## trigonal LaMgAg2In2 intermetallic in P-3m1, with the lattice vectors of SrMgAg2In2
HISS results
computed band gap: 0.00 eV

## orthorhombic hafnium nickel silicide HfNi2Si2 in Fmmm
DFT (LDA) results
density of states within about 0.4 eV of the Fermi level: 0.556 states/eV per atom